crystal, space group, case, functional, result
tetragonal Al₃P₂As, #115, "Pb incorporated on the Al sublattice (Pb_Al) (site 4 of 4), substitution level 1/24", HSE, calculated largest energy gap near the Fermi level 1.036 eV; calculated energy gap between occupied and unoccupied states 0.000 eV
hexagonal lutetium copper oxide (LuCuO₂), #194, "neutral Cu on the Lu site (Cu_Lu), 32-atom supercell", GGA-PBEsol, calculated largest energy gap near the Fermi level 1.836 eV; calculated energy gap between occupied and unoccupied states 0.222 eV
GeSi5, Pmm2, "B substituting for Si (site 3 of 7), 2.5% B", r²SCAN, calculated largest energy gap near the Fermi level 0.574 eV; calculated energy gap between occupied and unoccupied states 0.000 eV
monoclinic ordered KTe₀.₅Se₁.₅, #14, "Sb incorporated on the Se sublattice (Sb_Se) (site 3 of 3), substitution level 1/12", HSE, calculated largest energy gap near the Fermi level 1.444 eV; net spin magnetic moment per cell 1 μ_B; largest local spin magnetic moment μ_spin 0.182 μ_B